Calculated properties

Within r2SCAN+rVV10, CuLuPbS₃ (space group Cmcm, orthorhombic) is found to have a low-frequency dielectric constant of 72.3.
NbSbSeS (space group P3m1, trigonal) was studied in DFT-LDA, where its theoretical density equals 6.41 g cm⁻³ and its DOS at EF equals 0.27 per eV per atom.
Ir₅Fe (space group P4/mmm, tetragonal) was studied in DFT (r2SCAN), where its theoretical density equals 20.29 g cm⁻³, its decomposition energy (negative if stable) equals 41 meV per atom, its atomisation energy per atom equals 6.76 eV per atom and its DOS at EF equals 0.79 per eV per atom.
copper(I) tetracyanoborate (space group P4̄3m, cubic) was studied in r2SCAN, of the electrons alone, at long wavelengths, where its refractive index equals 1.766 and its optical anisotropy Δn equals 0.000.
Within DFT (r2SCAN), Ir5Pt4B (space group R3m) is found to have a theoretical density of 20.88 g cm⁻³, a decomposition energy (negative if stable) of 72 meV per atom, an atomisation energy per atom of 6.48 eV per atom and a DOS at EF of 0.73 per eV per atom.
Within DFT (r2SCAN), NbHfCAs (space group P3̄m1, trigonal) is found to have a magnetic moment of 0.00 μB/atom.
TiIn₂F₆ (space group Fm3̄m, cubic) was studied in r2SCAN+rVV10, where its theoretical density equals 4.31 g cm⁻³, its decomposition energy (negative if stable) equals 52 meV per atom and its atomisation energy per atom equals 4.58 eV per atom.
HgNaI (space group Cmcm, orthorhombic) was studied in r2SCAN+rVV10, where its photon-energy span of the optically clear window above the lowest-lying plasmon mode equals 0.73 eV, its hyperbolic window width ΔE equals 0.72 eV, its CIELAB chroma equals 8, its CIELAB L* equals 68, its a* value equals -7 and its b* component in CIE L*a*b* color space equals -4.